First-principles data

With perturbation theory (r2SCAN), we obtain for Ga2GeS (I-42d, #122) (temperature: 900, bands: hse06, carriers: holes, doping: 19) an electronic permittivity, as AMSET was given it of 11.1.
Calculations on LiTiPdIn (F-43m, #216) (temperature: 600, bands: hse06, carriers: holes, doping: 19) with perturbation theory (r2SCAN) yield an electronic permittivity, as AMSET was given it of 23.8.
With perturbation theory (r2SCAN), we obtain for stannite Cu2CdSiTe4 (I-42m, #121) an electronic permittivity, as AMSET was given it of 10.8.
With perturbation theory (r2SCAN), we obtain for Mg2Sn2AsP3 (C2) an electronic permittivity, as AMSET was given it of 8.5.
With perturbation theory (r2SCAN), we obtain for ordered Cd0.5Zn0.5Sb (Pca21, #29) (temperature: 600, bands: hse06, carriers: holes, doping: 19) an electronic permittivity, as AMSET was given it of 21.5.
With perturbation theory (r2SCAN), we obtain for ordered RuGe0.5Si0.5 (P21, #4) (temperature: 600, bands: hse06, carriers: holes, doping: 19) an electronic permittivity, as AMSET was given it of 37.7.
Calculations on LaY3Rh3PtSbTe3 (R3m, #160) (temperature: 600, bands: hse06, carriers: holes, doping: 19) with perturbation theory (r2SCAN) yield an electronic permittivity, as AMSET was given it of 16.9.
Calculations on NaMgBi (P4/nmm, #129) (temperature: 900, bands: hse06, carriers: holes, doping: 19) with perturbation theory (r2SCAN) yield an electronic permittivity, as AMSET was given it of 9.8.
Calculations on chalcopyrite MgSnSb2 (temperature: 900, bands: hse06, carriers: electrons, doping: 19) with perturbation theory (r2SCAN) yield an electronic permittivity, as AMSET was given it of 12.0.
With perturbation theory (r2SCAN), we obtain for IrSbS3 (Pnma, #62) (temperature: 600, bands: hse06, carriers: electrons, doping: 19) an electronic permittivity, as AMSET was given it of 13.6.
Calculations on PdS2 (P21/c) (temperature: 600, bands: hse06, carriers: electrons, doping: 19) with perturbation theory (r2SCAN) yield an electronic permittivity, as AMSET was given it of 12.3.
Calculations on Ag3Ge5P6 (I-43m, #217) (temperature: 900, bands: hse06, carriers: holes, doping: 19) with perturbation theory (r2SCAN) yield an electronic permittivity, as AMSET was given it of 15.9.